Calculated properties

Formula	Space group	Functional	Result
Mn<sub>2</sub>Pd<sub>6</sub>Sb (manganese palladium antimonide)	C2/m	r²SCAN	net moment 0.00 μB per atom
Zn-Ga-Al compound Zn<sub>6</sub>Ga<sub>5</sub>Al	C2/m	r²SCAN	interband ε2 (3 eV) 13; interband ε2 (5 eV) 1.8
Ca-Pd-Zn compound Ca<sub>2</sub>PdZn	P2<sub>1</sub>/m	r²SCAN	field gradient Vzz (Pd) -3.81 ×10²¹ V/m²; field gradient's asymmetry (Pd) 0.94; quadrupole coupling size (Pd) 60.8 MHz; highest NQR line (Pd) 16.3 MHz; field gradient Vzz (Zn) 5.65 ×10²¹ V/m²; field gradient's asymmetry (Zn) 0.59
RbCoIrCl6	C2	r2SCAN+U+rVV10	energy of formation -1.15 eV per atom
WPd2Ag	P4/mmm	r²SCAN	elastic constant (C11) 344 GPa; elastic constant (C12) 82.3 GPa; elastic constant (C13) 143 GPa; elastic constant (C33) 230 GPa; elastic constant (C44) 83.2 GPa; elastic constant (C66) 40.1 GPa
C<sub>15</sub>H<sub>30</sub>O<sub>4</sub>	P1	r2SCAN+rVV10	energy of formation -0.32 eV per atom
Zr-Fe-Ir compound Zr<sub>3</sub>Fe<sub>8</sub>Ir	R3m	r²SCAN	resistivity times mean free path along worst axis 30.5 ×10⁻¹⁶ Ω m²; spin polarisation of current 20 %
Mg-In-Sn compound Mg<sub>5</sub>InSn<sub>4</sub>	P4/mmm	r²SCAN	width of hyperbolic range 0.00 eV; mean interband ε2 from 800 to 2500 nm 12
BaGa<sub>4</sub>Te<sub>7</sub> (barium gallium telluride)	Pmn2<sub>1</sub>	r2SCAN with spin–orbit coupling	valence spin splitting 0.00 meV; conduction spin splitting 25 meV
Y<sub>4</sub>Te<sub>3</sub>Se	Cmmm	r2SCAN+rVV10	states at Fermi level with spin-orbit coupling 0.41 per eV per atom
Mn<sub>3</sub>Al<sub>2</sub>B<sub>2</sub> (manganese aluminum boride)	Cmmm	r²SCAN	volume 10.9 Å³ per atom
LaYAgGa	F-43m	r²SCAN	absorption of a small sphere in water (400 to 700 nm) 17 μm²/μm³; absorption of a small sphere in water (700 to 1350 nm) 5.6 μm²/μm³